hydroxylated (1̄11) facet of m-HfO₂ bearing 2.3 terminal and 2.3 bridging OH groups plus 2.3 adsorbed H₂O per nm², F atom (in C5HF6O2; bonded to C; one of 6 alike) of reacted hexafluoroacetylacetone (enol) (split into C5HF6O2 (on Hf) and H (on O)), coverage 0.76 × 10¹⁴ cm⁻² by r2SCAN ΔSCF on r2SCAN+rVV10 geometries (remark: its lab check passed, but had no case like this; other products may be lower) -> core-level F 1s binding energy (from the vacuum level of the adsorbate-free surface, calibrated to one measured line) 693.33 eV